Simulation summary

Crystal  Case  Theory  Remark  Monolayer thickness (from the uncoated surface's top atom to the molecules', not counting H) [Å]
clean TiN(100) surface  ordered monolayer of the amine C8H19N (R-NH2 → RNH2*, R = octyl), grafting density 3.2 molecules/nm², 2 per simulation cell  rev-vdW-DF2  this kind of calculation missed its lab check  7.9
adsorbate-free Cu(111) surface  ordered monolayer of the alkyne C14H26 (R-C≡CH → RCC* + ½ H2, R = dodecyl), grafting density 4.55 molecules/nm², 1 per simulation cell  rev-vdW-DF2  this kind of calculation missed its lab check  14.1
adsorbate-free Ru(0001) surface  ordered monolayer of the phosphonic acid C12H11O3P (R-PO(OH)2 → RPO3H* + ½ H2, R = biphenyl-4-yl), grafting density 3.97 molecules/nm², 2 per simulation cell  rev-vdW-DF2  this kind of calculation missed its lab check  11.4
bare m-HfO2(-111) surface  ordered monolayer of the phosphonic acid C8H19O3P (R-PO(OH)2 → RPO3H* + H*, R = octyl, H* on a surface anion), grafting density 2.29 molecules/nm², 1 per simulation cell  rev-vdW-DF2  this kind of calculation missed its lab check; protons moved, so the layer isn't quite the equation's product  6.6
bare Ag(111)  ordered monolayer of the phosphonic acid C12H27O3P (R-PO(OH)2 → RPO3H* + ½ H2, R = dodecyl), 4.63 molecules per nm², 1 per cell  rev-vdW-DF2  this kind of calculation missed its lab check  15.4
adsorbate-free W(110) surface  ordered monolayer of the phosphonic acid C10H6F17O3P (R-PO(OH)2 → RPO3* + H2, R = 1H,1H,2H,2H-perfluorodecyl), grafting density 3.54 molecules/nm², 1 per simulation cell  rev-vdW-DF2  this kind of calculation missed its lab check  15.5
bare m-WO3(001) surface  ordered monolayer of the carboxylic acid C3H6O2 (R-COOH → RCOO* + H*, R = ethyl, H* on a surface anion), grafting density 3.69 molecules/nm², 2 per simulation cell  rev-vdW-DF2  this kind of calculation missed its lab check; protons moved, so the layer isn't quite the equation's product  2.7
(2×1) phase of H on Ge(100) with all dimers doubly occupied (one H per dimer atom)  ordered monolayer of the alkene C6H12 (Ge-H* + R-CH=CH2 → Ge-CH2CH2R*, R = butyl), grafting density 3.13 molecules/nm², 1 per simulation cell  rev-vdW-DF2  this kind of calculation missed its lab check  5.3
α-cristobalite SiO2(101) slab with a single-silanol surface coverage of 4.9 per nm²  ordered monolayer of the silanetriol C12H25F3O3Si (O-H* + R-Si(OH)3 → O-Si(OH)2R* + H2O, R = 12,12,12-trifluorododecyl), grafting density 2.45 molecules/nm², 1 per simulation cell  rev-vdW-DF2  this kind of calculation missed its lab check; the silanes aren't cross-linked  10.1
adsorbate-free Co(0001) surface  ordered monolayer of the amine C12H27N (R-NH2 → RNH2*, R = dodecyl), grafting density 4.76 molecules/nm², 1 per simulation cell  rev-vdW-DF2  this kind of calculation missed its lab check  15.1
bare (101) surface of anatase TiO2  ordered monolayer of the amine C10H6F17N (R-NH2 → RNH2*, R = 1H,1H,2H,2H-perfluorodecyl), grafting density 2.07 molecules/nm², 2 per simulation cell  rev-vdW-DF2  this kind of calculation missed its lab check  8.8
bare α-Al2O3(0001) slab  ordered monolayer of the carboxylic acid C13H23F3O2 (R-COOH → RCOO* + H*, R = 12,12,12-trifluorododecyl, H* on a surface anion), grafting density 3.83 molecules/nm², 3 per simulation cell  rev-vdW-DF2  this kind of calculation missed its lab check; includes a rearrangement of the surface; a surface atom has sunk, which raises the work function, and another form may be as low  14.9
bare wurtzite ZnO(10-10)  ordered monolayer of the thiol C12H26S (R-SH → RS* + H*, R = dodecyl, H* on a surface anion), grafting density 2.98 molecules/nm², 1 per simulation cell  rev-vdW-DF2  this kind of calculation missed its lab check  9.8
adsorbate-free Au(111) surface  ordered monolayer of the phosphonic acid C8H19O3P (R-PO(OH)2 → RPO3* + H2, R = octyl), grafting density 4.58 molecules/nm², 1 per simulation cell  rev-vdW-DF2  this kind of calculation missed its lab check; without the herringbone reconstruction  11.1